ScSi2TaO8 (space group #119) was studied in r2SCAN (remark: without LO-TO splitting), where its top zone-centre optical mode equals 1049 1/cm. KBiO2 (space group #15) (+2% (010) biaxial strain) was studied in r2SCAN, where its strain energy equals 4.539 meV atom⁻¹ and its avg. in-plane stress (+ = tension) equals 1.884 GPa. SrAg2GaAl (space group #44) was studied in PBEsol, where its volume equals 21.5 Å³ per atom. Within r2SCAN, alpha-tin is found to have a cell parameter a of 6.568 Å, a crystallographic density Dx of 5.566 g/cc, a ⟨dNN⟩ of 2.844 Å, a smallest first-neighbour distance of tin of 2.844 Å and a distance from tin to the furthest atom in its first coordination sphere of 2.844 Å. Measurements on it find a = 6.491 Å (diamond cubic, phase stable below 13.2 C) and a density of 5.75 g/cm³ (gray tin).